Computed values

Calculations on 24R-ZnS (+1.5% isotropic strain within the (11-20) plane) with PBE yield a lattice constant c of 76.65 Å, a density of 3.932 g/cm³, a mean distance to the nearest neighbour of 2.367 Å, a shortest distance from S to its first shell of neighbours of 2.366 Å, a longest distance from S to its first shell of neighbours of 2.385 Å and a strain normal to the (11-20) plane of -1.082 %. Measurements on unstrained ZnS (21R, R3m) find a = 3.82, c = 65.52 Å. Measurements on unstrained ZnS (wurtzite 2H, P63mc) find a density of 4.09 g/cm³ (X-ray density).
Calculations on LiAuSb [P4/nmm, tetragonal] (-2% isotropic strain within the (100) plane) with r2SCAN yield a lattice constant c of 6.033 Å, a density of 8.263 g/cm³, a mean distance to the nearest neighbour of 2.762 Å, a shortest distance from Li to its first shell of neighbours of 2.782 Å, a longest distance from Li to its first shell of neighbours of 3.297 Å and a strain normal to the (100) plane of 1.583 %.
With LDA, we obtain for TiZrN2 [P-6m2, hexagonal] (+3% isotropic strain within the (10-10) plane) a lattice constant c of 5.383 Å, a density of 6.410 g/cm³, a mean distance to the nearest neighbour of 2.153 Å, a shortest distance from Ti to its first shell of neighbours of 2.127 Å, a longest distance from Ti to its first shell of neighbours of 2.196 Å and a strain normal to the (10-10) plane of -1.632 %.
With PBE, we obtain for RuIr3O8 [R-3, rhombohedral] (+1% isotropic strain within the (11-20) plane) a lattice constant c of 8.600 Å, a density of 11.11 g/cm³, a mean distance to the nearest neighbour of 2.009 Å, a shortest distance from O to its first shell of neighbours of 1.995 Å, a longest distance from O to its first shell of neighbours of 2.039 Å and a strain normal to the (11-20) plane of -0.752 %.